Simulation summary

- the aqueous cleavage of the Ge-Sn bond of Ge(OH)3-SnH3 (a cluster model of GeSn) by HF, 3 further explicit waters, etchant at 1 mol/L, an alternative to the lowest path found, associative path: ωB97M-V/C-PCM//B3LYP-D4 (remark: this method missed its lab check; the vibrations don't confirm a saddle) maximum Gibbs energy rise from the reactants or any minimum to a later transition state at 25 °C 146.0 kJ mol⁻¹
- aqueous cleavage of the Sn-O bond of Sn(OH)3-OGa(OH)2(H2O) (a cluster model of an oxide of In, Ga, Zn or Sn, such as IGZO or ITO) by OH⁻, hydrolytic pathway, 1 M etchant, 3 added explicit waters: r2SCAN-D4/SMD//B3LYP-D4 (remark: this method missed its lab check; the metal has fewer neighbors than in many solids, so may react far more easily than its film; the metal may hold too few waters; ωB97M-V's barriers on metals are below measured ones; forms with a further bridge, which can be much lower, were left out) maximum Gibbs energy rise from the reactants or any minimum to a later transition state at 25 °C 45.9 kJ mol⁻¹, decadic logarithm of the Eyring–Polanyi rate per bond in s⁻¹ at 25 °C with etchant at 1 mol dm⁻³ 4.7
- aqueous cleavage of the Si-O bond of Si(OH)2-O in the ring Si(OH)2O(Si(OH)2O)3 (a cluster model of SiO2) by water, alternative associative route rather than the lowest found, in neat water with 3 additional explicit waters: ωB97M-V/C-PCM//B3LYP-D4 (remark: this method missed its lab check) maximum Gibbs energy rise from the reactants or any minimum to a later transition state at 25 °C 85.1 kJ mol⁻¹
- aqueous cleavage of the Sn-O bond of Sn(OH)3-OSn(OH)2CH3 (a cluster model of a tin-oxo resist) by HF with H3O⁺, via initial addition of the incoming ligand to the metal, 1 M etchant as a preformed complex, 3 added explicit waters: PBE0-D3(BJ)/SMD//B3LYP-D4 (remark: this method missed its lab check; the metal has fewer neighbors than in many solids, so may react far more easily than its film; the metal may hold too few waters; ωB97M-V's barriers on metals are below measured ones; forms with a further bridge, which can be much lower, were left out) maximum Gibbs energy rise from the reactants or any minimum to a later transition state at 25 °C 41.8 kJ mol⁻¹, log10 of the Eyring rate constant per bond (s⁻¹) at 25 °C and 1 M preassociated etchant 5.5
- the aqueous cleavage of the In-N bond of [In(OH)3-NH2]⁻ (a cluster model of InN in an alkali) by HF2⁻, 3 further explicit waters, etchant at 1 mol/L, a path on which the metal first binds the new group: ωB97M-V/SMD//B3LYP-D4 (remark: this method missed its lab check; continuum solvation is poor at so high a charge; the metal has fewer neighbors than in many solids, so may react far more easily than its film; the metal may hold too few waters; ωB97M-V's barriers on metals are below measured ones) maximum Gibbs energy rise from the reactants or any minimum to a later transition state at 25 °C 29.5 kJ mol⁻¹, decadic logarithm of the Eyring–Polanyi rate per bond in s⁻¹ at 25 °C with etchant at 1 mol dm⁻³ 7.6
- Si–H bond scission by HF(aq) in the Si(SiH₃)(SnH₃)(OH)–H cluster model of SiGeSn, explicit solvation by 3 further H2O, 1 mol dm⁻³ etchant, by an associative mechanism: LC-ωPBE-D3(BJ)/SMD//B3LYP-D4 (remark: this method missed its lab check) maximum Gibbs energy rise from the reactants or any minimum to a later transition state at 25 °C 70.0 kJ mol⁻¹, decadic logarithm of the Eyring–Polanyi rate per bond in s⁻¹ at 25 °C with etchant at 1 mol dm⁻³ 0.5
- the aqueous cleavage of the Si-N bond of Si(OH)3-N(SiH3)2 (a cluster model of silicon nitride) by water (helped by ethylenediamine), 3 further explicit waters, etchant at 1 mol/L, associative path: ωB97M-V/SMD//B3LYP-D4 (remark: this method missed its lab check; ωB97M-V's Si-N barriers are far below those from measured etch rates) maximum Gibbs energy rise from the reactants or any minimum to a later transition state at 25 °C 63.5 kJ mol⁻¹, decadic logarithm of the Eyring–Polanyi rate per bond in s⁻¹ at 25 °C with etchant at 1 mol dm⁻³ 1.7, per-bond log_10(k_TST/L mol⁻¹ s⁻¹) at 25 °C in the dilute limit 1.7
- OH⁻-mediated Ga–P bond scission in the GaP model cluster GaCl₂(H₂O)-PH₂ in water, hydrolytic pathway, 1 M etchant, 3 added explicit waters: ωB97M-V/C-PCM//B3LYP-D4 (remark: this method missed its lab check; the metal has fewer neighbors than in many solids, so may react far more easily than its film; the metal may hold too few waters; ωB97M-V's barriers on metals are below measured ones) maximum Gibbs energy rise from the reactants or any minimum to a later transition state at 25 °C 106.1 kJ mol⁻¹, decadic logarithm of the Eyring–Polanyi rate per bond in s⁻¹ at 25 °C with etchant at 1 mol dm⁻³ -5.8
- aqueous cleavage of the Si-C bond of Si(OH)3-CH2SiH3 (a cluster model of SiC or SiCO) by water (helped by ethylenediamine), associative alternative to the lowest reaction path identified, at 1 M etchant with 3 more explicit waters: ωB97M-V/SMD//B3LYP-D4 (remark: this method missed its lab check) maximum Gibbs energy rise from the reactants or any minimum to a later transition state at 25 °C 135.1 kJ mol⁻¹
- the aqueous cleavage of the Si-O bond of Si(CH3)(OH)2-OH (a cluster model of a low-k organosilicate) by H3PO4, 3 further explicit waters, etchant at 1 mol/L, associative path: ωB97M-V/C-PCM//B3LYP-D4 (remark: this method missed its lab check) maximum Gibbs energy rise from the reactants or any minimum to a later transition state at 25 °C 71.3 kJ mol⁻¹, decadic logarithm of the Eyring–Polanyi rate per bond in s⁻¹ at 25 °C with etchant at 1 mol dm⁻³ 0.3
- the aqueous cleavage of the Si-C bond of SiF3-CH2SiH3 (a cluster model of SiC or SiCO) by F⁻, 3 further explicit waters, etchant at 1 mol/L, associative path: r2SCAN-D4/SMD//B3LYP-D4 (remark: this method missed its lab check) maximum Gibbs energy rise from the reactants or any minimum to a later transition state at 25 °C 107.2 kJ mol⁻¹, decadic logarithm of the Eyring–Polanyi rate per bond in s⁻¹ at 25 °C with etchant at 1 mol dm⁻³ -6.0
- the aqueous oxidation of the Si-H bond of Si(SiH3)3-H (a cluster model of silicon) by ClO⁻, 3 further explicit waters, etchant at 1 mol/L, multistep oxidation: LC-ωPBE-D3(BJ)/SMD//B3LYP-D4 (remark: this method missed its lab check) maximum Gibbs energy rise from the reactants or any minimum to a later transition state at 25 °C 124.6 kJ mol⁻¹, decadic logarithm of the Eyring–Polanyi rate per bond in s⁻¹ at 25 °C with etchant at 1 mol dm⁻³ -9.0
- SiF₃-N(SiH₃)₂ + HF reaction in water (Si–N bond breaking, silicon nitride cluster model), explicit solvation by 3 further H2O, 1 mol dm⁻³ etchant, by an associative mechanism: r2SCAN-D4/SMD//B3LYP-D4 (remark: this method missed its lab check; ωB97M-V's Si-N barriers are far below those from measured etch rates) maximum Gibbs energy rise from the reactants or any minimum to a later transition state at 25 °C 30.6 kJ mol⁻¹, decadic logarithm of the Eyring–Polanyi rate per bond in s⁻¹ at 25 °C with etchant at 1 mol dm⁻³ 7.4
- the aqueous cleavage of the Si-O bond of Si(OH)3-OSi(OH)3 (a cluster model of SiO2) by H3PO4, 3 further explicit waters, etchant at 1 mol/L, an alternative to the lowest path found, associative path: r2SCAN-D4/SMD//B3LYP-D4 (remark: this method missed its lab check) maximum Gibbs energy rise from the reactants or any minimum to a later transition state at 25 °C 63.5 kJ mol⁻¹
- wet-etch reaction in which aqueous H₃PO₄ cleaves the Si-O bond of Si(OH)₃-OPO(OH)₂ (a molecular model of phosphosilicate glass), associative alternative to the lowest reaction path identified, at 1 M etchant with 3 more explicit waters: PBE0-D3(BJ)/SMD//B3LYP-D4 (remark: this method missed its lab check) maximum Gibbs energy rise from the reactants or any minimum to a later transition state at 25 °C 43.8 kJ mol⁻¹
- Si–O bond cleavage in Si(OH)₃-OAs(OH)₂ (a cluster model of As-doped oxide) by OH⁻ in aqueous solution, explicit solvation by 3 further H2O, 1 mol dm⁻³ etchant, by an associative mechanism: r2SCAN-D4/SMD//B3LYP-D4 (remark: this method missed its lab check) maximum Gibbs energy rise from the reactants or any minimum to a later transition state at 25 °C 42.3 kJ mol⁻¹, decadic logarithm of the Eyring–Polanyi rate per bond in s⁻¹ at 25 °C with etchant at 1 mol dm⁻³ 5.4